Computed values

At the r²SCAN+SOC level, substitutional Cd on the Ag site (CdAg) in AgAs<sub>2</sub> (space group P2<sub>1</sub>/c, #14) (1 in 8) shows a substitution energy of 0.16 eV.